Q: What does DFT (r2SCAN) give for Pd₅Ta [Cmmm]?
A: The density is 13.01 g/cc, the average nearest-neighbor distance is 2.721 Å, the unit-cell edge length a is 3.952 Å, the b-axis length is 11.62 Å, the c is 3.962 Å and the mean distance d_avg of the 12 nearest atoms from the Ta site is 2.751 Å.

Task: estimate the DFT (LDA) result for A15 AuV₃ [Pm3̄n].
Answer: mean density of states in a window of roughly ±0.2 eV centred on EF 1.751 states/eV per atom

Q: What does MACE-MPA-0 (machine-learned potential) give for CaMg₂Se₃ [Immm]?
A: The volume per atom is 22.8 Å3/atom.

Task: estimate the PBEsol+DMFT result for AuO₂Pd [R3̄m] (remark: doubtful: the result may have an error that comes from the set-up or the analysis).
Answer: QP mass enhancement 1.029

Q: What does PET-OMAD-S (machine-learned potential) give for CdP₂ [I4₁22]?
A: The elastic stiffness constant C44 is 41.52 GPa, the frequency of the highest optical mode at Γ in the computed cell is 447.1 cm-1 and the Voigt-Reuss-Hill Poisson ratio ν_VRH is 0.277.

Task: estimate the PET-OMat-S (machine-learned potential) result for In2GaSb3 [P3m1].
Answer: E_f -0.10 eV/atom

Task: estimate the hybrid DFT (HSE06) result for ZnCdHg3STe4 [Cm].
Answer: E_f -0.40 eV/atom

Q: What does rVV10 give for GaIn₃Se₂Te₂ [R3m] (+2.25% shear strain between [1-100] and [11-20])?
A: The lowest optical phonon frequency at Γ (imaginary shown as negative) is 18.33 cm-1.

Q: What does DFT (r2SCAN) give for MgTe₃Zn₂ [P4̄m2]?
A: The lowest optical phonon frequency at Γ (imaginary shown as negative) is 34.63 cm-1, the orientation-averaged phonon thermal conductivity at 300 K is 10.86 W/mK, the lattice thermal conductivity κ⊥ (normal to c) at 300 K is 12.04 W/mK and the orientation-averaged phonon thermal conductivity at 300 K for isotopically pure material is 11.23 W/mK.

Task: estimate the DFT (r2SCAN) result for CdClO₂P [P2₁/m].
Answer: mean distance d_avg of the 4 nearest atoms from the P site 1.823 Å

Task: estimate the PET-OMat-S (machine-learned potential) result for AuPd₂Pt [P4/mmm].
Answer: Hill shear modulus 38.81 GPa, E_VRH 108.3 GPa, elastic stiffness constant C11 243.8 GPa, elastic stiffness constant C12 118.5 GPa, elastic stiffness constant C13 158.0 GPa and elastic stiffness constant C33 197.3 GPa

Q: What does vdW-DF3-opt1 give for AgAuScY [F4̄3m] (remark: without LO-TO splitting)?
A: The highest-frequency Γ mode without LO–TO splitting is 183 cm-1.

Task: estimate the PET-OMAD-S (machine-learned potential) result for AgTl3As2Se2 [P-4m2].
Answer: incompressibility 46 GPa

Q: What does MACE-MPA-0 (machine-learned potential) give for CrIn₄ [Im3̄m]?
A: The volume per atom is 25.2 Å3/atom.

Q: What does HSEsol give for Lu₆O₁₂Te [R3̄]?
A: The computed direct gap Eg,dir is 4.808 eV.

Task: estimate the PBEsol+SOC result for Er₂O₂Sb [I4/mmm].
Answer: net magnetization 1.09 μB/atom